monoclinic Y2MgCoO6 in P21/c, monoclinic was studied in HSE, where its maximum absolute site-projected moment within Co spheres equals 0.99 μ_B.